Simulation summary

| crystal | space group | functional | result |
|---|---|---|---|
| Ca2Co17 | R-3m | DFT-r2SCAN | shortest Co–Co distance 2.30 Å; distance between the nearest calcium and cobalt atoms 2.98 Å |
| ScCu2Ga2 | Immm | DFT-r2SCAN | mean Bader atomic volume of scandium 11.6 Å³; mean Bader atomic volume of copper 14.5 Å³; mean Bader atomic volume of gallium 17.8 Å³ |